Simulation summary

Compound & Space group & System & Functional & Remark & Result & expt. \\
\hline
Fe-Co compound Fe$_4$Co & R$\bar{3}$m & (0001)-oriented surface, 12.3 Å film & DFT-PBE & - & WF 3.90 eV & - \\
TaN & I41md & - & GW (G₀W₀@PBE) & - & calculated energy band gap 0.78 eV & TaN (ε, hexagonal, P-62m): band gap = 0 eV (a metal, no gap) \\
SnWO4 & I41md & neutral Sn vacancy, 24-atom cell, from the pure elements & DFT-r2SCAN & - & E$_f$ -0.43 eV & - \\
copper silver oxide (Cu$_3$AgO$_2$) & R$\bar{3}$m & - & WC & - & electron effective mass m* 1.03 m₀ & - \\
CuPt-ordered InGaP2 & R3m & (11-20) surface, 4.1 Å film & PBEsol+D3(BJ) & doubtful: it includes the strain energy of another functional's geometry & surface energy γ 0.81 J/m2 & - \\
oP10-chromium tetraboride(010) surface & - & 8.2 Å film & DFT-PBEsol & - & electronic DOS in a window of about ±0.2 eV centered on the Fermi energy 0.322 states/eV per atom & - \\
HfZrGe$_2$O$_8$ & I$\bar{4}$ & O-site N (site 2 of 2), 1 in 16 & DFT-PBEsol & - & total spin moment per cell 1 μ_B; largest local spin magnetic moment μ$_{spin}$ 0.520 μ_B & - \\
sodium lanthanum disulfide(110) surface & I4$_1$/amd & 6.1 Å film & DFT-PBE & doubtful: it includes the strain energy of another functional's geometry & surface energy γ 0.85 J/m2 & - \\